Calculated properties

Task: estimate the PBE0@PBE result for orthorhombic ordered Ga₀.₅Al₀.₅N (Pmc2₁, No. 26).
Answer: calculated minimum direct energy gap 5.002 eV

Task: estimate the PBEsol+D3(BJ) result for the (100) surface of α-cristobalite GeO2 (P41212) (10.0 Å film).
Answer: IP 8.28 eV